compound	symmetry	system	method	remark	result
reaction SiF4* → SiF3* + F* on Si-terminated MnP-type RhSi(011) (axes b < a < c) precovered with 15.2 Si per nm²	-	surface cell area 1.58 nm²	harmonic transition-state theory on rev-vdW-DF2	this method missed its lab check on clean surfaces' barriers	decadic logarithm of the forward rate coefficient in s⁻¹ at 200 °C 3.4; decadic logarithm of the forward rate coefficient in s⁻¹ at 300 °C 4.9; decadic logarithm of the forward rate coefficient in s⁻¹ at 400 °C 5.9; lg(k_rev/s⁻¹) at 300 °C, site-normalised, unit coverages -1.1; log10 of the probability of reaction per surface impingement from the gas at 300 °C -8.1
hexagonal boron nitride	-	nitrogen-boron pair (N_{B}–B_{N}), at the measured lattice, charge +1, spin 1/2, about Cs symmetry, nucleus: B with 3 N at 1.37 to 1.45 Å, 1.45 Å from the atom with the most spin	DFT-HSE06	-	boron-11 quadrupole coupling constant (QCC) 3.71 MHz; asymmetry parameter η 0.49; integrated spin magnetization in the atom's Voronoi volume 0.016 electrons; s-projected spin magnetization within the atom's PAW sphere -0.002 electrons; PAW-sphere p spin population of the atom 0.004 electrons
interstitial H in amorphous In-Si-Zn oxide (In:Si:Zn = 3:1:2)	-	mean over O sites bonded to 1 In + 2 Zn	DFT-r2SCAN	a learned potential made the glass; not checked against measurements	E − ⟨E⟩ over O sites at q = +1 -0.60 eV
Ag at the coincidence boundary between Mo (110) and hexagonal wurtzite AlN (000-1) terminated by N	-	most stable solute position, Γ = 1/0.84 atoms/nm², 6:5 interface supercell, twisted by 19.5°, AlN lattice strained 1.4% and -0.6%	DFT-r2SCAN	an idealized interface, with no sites tried inside the AlN	distance from the Ag solute to the nearest N atom 2.55 angstrom; distance from the Ag solute to the nearest Mo atom 2.71 angstrom; distance from the Ag solute to the nearest Al atom 2.78 angstrom; net atomic charge of the Ag solute (Bader) -0.29 e; local magnetic moment of the Ag solute from Hirshfeld analysis 0.00 μ_B; V_Voronoi of the Ag solute 15.8 Å^3
interstitial oxygen near the interface between GeO2 and Ge(001)	-	depth 1.2 Å in Ge (interface 1), bonded to 2 Ge in charge state 0 and to 2 Ge in charge state -2	TASK	one site in one model; one charge is only metastable; its rebonding leaves an atom further out short of a bond; not converged with the cell's size; its depth differs with its charge; the same calculation in HSE06 missed its lab check	E_t − E_v (0/-1), Ge 1.79 eV; E_t − E_v (0/-2), Ge 1.13 eV
amorphous InGaZnO_x (In/Ga/Zn molar ratio 3/2/1)	-	Ga atom (bonded to 4 O at 1.85 to 1.90 Å), defect-free, melt-quenched sample 4	DFT-r2SCAN	such values missed their lab check; a learned potential made the glass	⁷¹Ga quadrupolar coupling constant C_Q 14.9 MHz; electric field gradient asymmetry parameter 0.64
reaction Zn(hfac)* → Zn* + hfac* on Cu(111)	-	hfac: hexafluoroacetylacetonate	harmonic transition-state theory on r2SCAN+rVV10//rev-vdW-DF2	the same calculation in rev-vdW-DF2 missed its lab check on barriers; only an estimate, as no saddle converged	decadic logarithm of the forward rate coefficient in s⁻¹ at 200 °C 3.6; decadic logarithm of the forward rate coefficient in s⁻¹ at 300 °C 5.2; decadic logarithm of the forward rate coefficient in s⁻¹ at 400 °C 6.4; lg(k_rev/s⁻¹) at 300 °C, site-normalised, unit coverages 10.8
clean (111) surface of gold	-	surface Au atom (bonded to 9 Au, and to C of the adsorbate; 0.2 Å above the adsorbate-free surface's top heavy atom) beside the adsorbed product of the step AlMe3 → AlMe2* + Me*, 0.86 nm⁻² coverage	PBEsol ΔSCF on r2SCAN+rVV10 geometries	its lab check passed, but had no case like this; the real surface's full reconstruction is left out; the product may have lower forms	Au 4f7/2 core-level binding energy (CLBE, Fermi-level reference, aligned to one measured peak) 83.93 eV; binding energy offset of the gold 4f7/2 photoemission peak from the substrate's own peak -0.01 eV
PtAl2 (platinum dialuminide)	Fm-3m	phosphorus trapped by the platinum vacancy	DFT-r2SCAN	not checked against measurements; the lowest interstitial has a host atom off its site, which may take a high barrier to reach; in the undisturbed crystal it would dissolve less, bind to vacancies much more strongly and perhaps move faster	log10 of the vacancy-to-host-atom ratio at which half of the phosphorus is trapped at 100 °C -36.3; log10 of the vacancy-to-host-atom ratio at which half of the phosphorus is trapped at 400 °C -20.0; log10 of the vacancy-to-host-atom ratio at which half of the phosphorus is trapped at 800 °C -12.4
hydroxylated (-111) face of monoclinic-phase HfO2 with singly coordinated OH at 2.3 nm⁻² and bridging OH at 2.3 nm⁻²	-	band of the bend of OH bonded to two Hf (the 3rd highest in wavenumber of 4 such; one mode per cell) at the reacting site after the step (O)2HfCl2* + H2O → (O)2HfCl(OH)* + HCl (earlier: HfCl4 binds at O-H and loses Cl as HCl, then the grafted group loses Cl as HCl to another O-H), cell area 1.3 nm²	DFT-PBEsol	not checked against measurements; the product may have lower forms	IR intensity per cell with the field normal to the surface 76 km/mol
ZrSiO4	I41/amd	N migration by the interstitial mechanism, path: the lowest for long-range travel, charge -3	DFT-HSE06	not checked against measurements	migration energy barrier 1.66 eV
gas-phase abstraction Ru(CH2CHCHCH2)(PhEt) + Br → Ru(cyclo[C(CHCH3)CHCHCHCHCH])(CH2CHCHCH2) + HBr	-	PhEt: ethylbenzene	PW6B95-D3(BJ)//ωB97X-D3(BJ)	the same calculation in ωB97M-V missed its lab check on transition metals' reaction enthalpies	enthalpy of reaction at 298 K 2.2 kJ/mol
hydroxylated α-Al2O3(0001), with 15.3 bridging OH per nm²	-	band of the O-H stretch of hydrogen-bonded OH bonded to two Al (3 modes per cell) at the reacting site after the step O-H* + SiCl4 → O-SiCl3* + HCl, 1.4 nm² cell	rev-vdW-DF2	not checked against measurements; the product may have lower forms	IR intensity per cell with the field normal to the surface 280 km/mol
2H-MoS2 (P63/mmc) with Se on 6.25% of the S sites (2.3×10²¹ cm⁻³)	-	bulk layered crystal, periodic array of neutral dopants, at the undoped r2SCAN+rVV10 lattice, no spin-orbit coupling	HSE06 on r2SCAN+rVV10 geometries	not checked against measurements	electron–dopant scattering potential (rms matrix element × cell volume) for states 1.14 Å⁻¹ apart and 0.02 eV from the band edge 6 eV Å³
gas-phase dissociative ionization e⁻ + CoCp(C2Me2)(CO) → CoCp(C2Me2) + CO⁺ + 2 e⁻	-	C2Me2: 2-butyne	ωB97M-V//ωB97X-D3(BJ)	not checked against measurements; the double hybrid and the other functionals disagree; a ground state's spin is unsure	thermochemical reaction threshold ΔE(0 K) 14.77 eV
tetragonal (P42/nmc) HfO2 with La on 6.25% of the cation sites and compensating vacancies on 1.56% of the O sites	-	clamped to the polar phase's (111) plane at +2% biaxial strain, in its own lowest orientation, one quasi-random Hf30La2O63 cell	HSE06 on r2SCAN+rVV10 geometries	not checked against measurements; the tetragonal cell is distorted, and is tetragonal only on average	energy of the highest filled state with respect to the polar Pca2_1 film's, with the anions as the alignment reference 0.09 eV; ΔE_C relative to the polar Pca21 film (aligned at the anions) 0.82 eV
amorphous Ta2O5	-	reaction Ta-O + H2S → Ta-SH + H-O of one molecule with one Ta-O bond, lowest found in a search over such bonds	r2SCAN on r2SCAN+rVV10 geometries	the same calculation in r2SCAN+rVV10 missed its lab check on reaction energies; a learned potential made the glass; the search is unsure in glasses with a metal; the attacked bond doesn't fully break	ΔE_r with respect to the isolated gas molecule and the empty glass host (exothermic if < 0) 0.32 eV
otherwise H-covered Si(111)	-	band of the symmetric Si-Cl stretch of Cl bonded to Si (mixed with the Si-Si stretch of SiH bonded to two Cl and Si; one mode per cell) at the reacting site after the step SiHCl3(g) → SiHCl2* + Cl* (at two neighbouring top atoms (bare Si and bare Si)), 1.2 nm² cell	DFT-PBEsol	not checked against measurements; the product may have lower forms; rough, from few k-points	sum of the two in-plane components of the infrared intensity per cell 19 km/mol
Mg_1 on clean AlN(10-10)	-	unreacted on the surface	HSE06+D3(BJ)//r2SCAN+rVV10	the same calculation in r2SCAN+rVV10 missed its lab check	E_b = E_slab + E_atom − E_slab+atom 1.56 eV
hydroxylated (111) surface of bixbyite-type In2O3, bearing 3.4 bridging OH groups per square nanometre	-	reaction O-H* + O-In(NMe2)2* → (O)2In(NMe2)* + HNMe2 (later ligand exchange; following O-H* + In(NMe2)3 → O-In(NMe2)2* + HNMe2; the grafted In is bonded to two O of the surface), 1.78 nm² surface cell	RPBE//r2SCAN+rVV10	r2SCAN+rVV10 missed its lab check on barriers; other bonds change too; the path ends above the lowest product, and the step's own rise may be far lower	maximum uphill energy along the full pathway through desorption, from any state to any later one 1.04 eV
Al diffusion along the coincidence interface of Cu(111) with Ti(0001)	-	CSL-type match of 4:3 surface cells, in-plane rotation 30°, Ti strain -0.6% and -0.6%	RPBE	the same calculation in r2SCAN missed its lab check; an idealized interface	E(substitutional Al) − E(most stable Al state there) 0.00 eV; excess energy of the Al_Cu–V_Cu defect complex over the most favorable Al state there 0.65 eV
rhombohedral BTO	-	nickel interstitial (Ni_{i})	DFT-r2SCAN	a lower state may be missing	on-site magnetic moment of Ni in the +3 charge state, integrated over the PAW sphere 0.59 μ_B; on-site magnetic moment of Ni in the +1 charge state, integrated over the PAW sphere 0.83 μ_B
Ni–ligand bond scission in Ni(CH3NC(CH3)NCH2)* forming Ni* and CH3NC(CH3)NCH2* on NiAl(100) with Al termination	-	-	r2SCAN+rVV10//rev-vdW-DF2	the same calculation in rev-vdW-DF2 missed its lab check; the saddle has no imaginary mode on a rigid slab; an earlier saddle may be higher	E_a from the adsorbed reactant 0.96 eV
Ni-doped Mo(100) (one substitutional dopant, site 3.0 Å below the surface)	-	-	RPBE on rescaled rev-vdW-DF2 geometries	the same calculation in rev-vdW-DF2 missed its lab check on pure metals	formation energy of substitutional Ni with respect to elemental solid Mo and ferromagnetic bulk Ni 0.86 eV